First-principles data

DFT-PBEsol predicts that VP2 (space group P6/mmm) has an atomic volume of 12.6 Å3/atom.